Simulation summary

At the SCAN level, PtCo$_7$ in Fm-3m (remark: doubtful: it includes the strain energy of another functional's geometry) shows a mixing enthalpy (reference states: Co and Pt, both in space group Fm-3m) of -58.80 meV atom⁻¹.